Calculated properties

tetragonal Ba₃MgAg₂ (P4/mmm, tetragonal), neutral antisite silver on the magnesium sublattice, calculated in a cell of 24 atoms by HSE => DOS within ~0.4 eV of E_F 0.793 states/eV per atom
LaNb2Ni9 (C2/m), neutral Ni vacancy (10-fold site), 36-atom cell by vdW-DF => DOS within ~0.4 eV of E_F 1.126 states/eV per atom
monoclinic Cs₂In₂As₂O (C2/m, monoclinic) by r²SCAN => computed direct band gap 1.381 eV
monoclinic FePt₃Ga(100) slab (C2/c, monoclinic), 6.5 Å thick film by r2SCAN+rVV10 => DOS within ~0.2 eV of E_F 0.455 states/eV per atom, maximum spin magnetic moment on a single atom 3.528 Bohr magnetons
orthorhombic TiCo(100) slab (Pnma, orthorhombic), 10.4 Å thick film by r2SCAN+rVV10 => surface energy per unit area 2.75 J/m^2
rhombohedral Ba₃NiO₄ (R3̄c, rhombohedral) by DD-PBE0 => computed largest eigenvalue gap in the neighborhood of the Fermi level 3.329 eV, computed energy of the lowest unoccupied state relative to the highest occupied state 3.329 eV, maximum spin magnetic moment on a single atom 1.448 Bohr magnetons
hexagonal MnCo₃(112̄0) slab (P6̄m2, hexagonal), 7.3 Å thick film by r²SCAN (remark: doubtful) => surface energy per unit area 1.80 J/m^2
orthorhombic Tl₂HgSe₂ (Pbam, orthorhombic) by N12 => volume per atom 32.2 A^3/atom
tetragonal Mg₂TaPd₉ (P4/mmm, tetragonal) by r2SCAN+SOC => DOS within ~0.4 eV of E_F 0.654 states/eV per atom
tetragonal Y₄In₂O (I4/mmm, tetragonal) by r2SCAN+D3(BJ) => DOS within ~0.4 eV of E_F 0.475 states/eV per atom
monoclinic KHfO₃ (C2/c, monoclinic) by r²SCAN => lattice constant a 10.29 angstrom, unit-cell parameter b 11.47 angstrom, length of lattice vector c 5.515 angstrom, crystal density 5.425 g/cm³, average nearest-neighbor distance ⟨d_NN⟩ 2.042 angstrom, cell angle beta (conventional cell) 92.68 °
monoclinic Rh₅Cu(010) slab (C2/m, monoclinic), 5.6 Å thick film by r²SCAN => surface energy per unit area 2.45 J/m^2
CaNi2In2 (I4/mmm) by SevenNet-l3i5 (machine-learned potential) => Voigt–Reuss–Hill shear modulus 17.70 GPa, isotropic Young's modulus in the Voigt–Reuss–Hill (VRH) scheme 49.39 GPa, elastic modulus C11 100.3 GPa, elastic modulus C12 55.79 GPa, elastic modulus C13 74.74 GPa, elastic modulus C33 102.3 GPa
trigonal HfSnSe₄ (P3̄m1, trigonal), substitutional gallium on the hafnium site, 1 out of 4 by r2SCAN+rVV10 (remark: doubtful: it includes the strain energy of another functional's geometry) => substitution energy E_sub 4.33 eV
HfAuCuIn, (110) thin film, slab thickness of about 9 Å by LDA => DOS within ~0.2 eV of E_F 0.469 states/eV per atom
monoclinic NaSbS₂(001) slab (C2/c, monoclinic), 11.3 Å thick film by LDA => ionization energy 5.00 eV
monoclinic B₄NP₂As(010) slab (Cm, monoclinic), 4.6 Å thick film by LDA (remark: doubtful: the gap is so narrow that the bands may be crossed or inverted) => computed direct band gap 0.037 eV
hexagonal CaZnSi(112̄0) slab (P6₃/mmc, hexagonal), 8.4 Å thick film by HSE (remark: doubtful: this k-mesh is coarse for a metal) => conduction band minimum below the vacuum level 3.13 eV
tetragonal TaCo₆Al (P4/mmm, tetragonal) by GGA-PBEsol => lattice constant a 3.599 angstrom, length of lattice vector c 6.955 angstrom, crystal density 10.35 g/cm³, average nearest-neighbor distance ⟨d_NN⟩ 2.479 angstrom, average nearest-neighbor distance around Al (CN = 12) 2.487 angstrom
Ca3Pd2Sn3 (C2/m), (010) surface, 9.2 Å film by r²SCAN => DOS within ~0.2 eV of E_F 0.522 states/eV per atom
rhombohedral Ti₂Mo₅(0001) slab (R3̄m, rhombohedral), 6.4 Å thick film by HSE (remark: doubtful: it includes the strain energy of another functional's geometry) => surface energy per unit area 3.73 J/m^2
chalcopyrite ZnSiAs₂ (I4̄2d, tetragonal), substitutional indium on the silicon site, 1 out of 8 by MACE-MPA-0 (machine-learned potential) => substitution energy E_sub 0.46 eV
NbSe2Cl2 (P-1), sheet, 2 layers by HSE12 => ionization energy 6.04 eV
cubic Rb₂LiInF₆ (Fm3̄m, cubic), substitutional calcium on the rubidium site, 1 out of 8 by DD-r2SCANH => computed largest eigenvalue gap in the neighborhood of the Fermi level 6.035 eV, computed energy of the lowest unoccupied state relative to the highest occupied state 4.232 eV, total spin magnetic moment of the cell 1 Bohr magnetons, maximum spin magnetic moment on a single atom 0.220 Bohr magnetons
K3NiO2 (P42/mnm), (100) surface, 9.0 Å film by PBEsol+DMFT => maximum PM-phase persistent d-shell moment 1.044 Bohr magnetons, largest instantaneous d-electron local moment 1.211 Bohr magnetons
monoclinic TaW₂Mo₈(001) slab (C2/m, monoclinic), 11.9 Å thick film by r²SCAN => work function 3.97 eV
WGe2 (I4/mmm) by rev-vdW-DF2 => DOS within ~0.4 eV of E_F 0.301 states/eV per atom
monoclinic Zn₃CdSSe₂Te (Pm, monoclinic) by GGA-PBEsol => crystal density 5.366 g/cm³, average nearest-neighbor distance ⟨d_NN⟩ 2.437 angstrom, lattice constant a 7.070 angstrom, unit-cell parameter b 4.083 angstrom, length of lattice vector c 7.122 angstrom, cell angle beta (conventional cell) 109.5 °
tetragonal PtPd₉Zn₂ (P4/mmm, tetragonal) by r2SCAN+SOC => DOS within ~0.4 eV of E_F 1.008 states/eV per atom
monoclinic Hf₂PtGa₂(001) slab (C2/m, monoclinic), 8.6 Å thick film by optB88-vdW (remark: doubtful: it includes the strain energy of another functional's geometry) => surface energy per unit area 1.84 J/m^2
two-layer pseudowollastonite (CaSiO3) (C2/c), Pt substituting for Si (site 1 of 2), 1 in 6 by HSE => computed largest eigenvalue gap in the neighborhood of the Fermi level 2.306 eV, computed energy of the lowest unoccupied state relative to the highest occupied state 1.813 eV, total spin magnetic moment of the cell 2 Bohr magnetons, maximum spin magnetic moment on a single atom 0.770 Bohr magnetons
monoclinic Ti₅Hf₂C₂N₅ (C2/m, monoclinic), neutral antisite hafnium on the titanium sublattice (site 1 of 3), relative to the pure elements, supercell of 42 atoms by r2SCAN+SOC (remark: doubtful: it includes the strain energy of another functional's geometry) => formation enthalpy 0.04 eV